fluorinated (-111) face of monoclinic-phase HfO2 carrying 18.3 fluorine atoms per square nanometer, F atom (in a molecule with no bond to the surface; bonded to Cl; F-Cl 1.60 Å) of intact adsorbed ClF3, coverage 0.76 per nm²
functional: r²SCAN+rVV10
remark: the surface is metastable, as it has a lower form; partly dissociated, with a bond stretched by over 18%; a bond of the surface opens
height relative to the topmost heavy atom of the surface before adsorption: 2.1 Å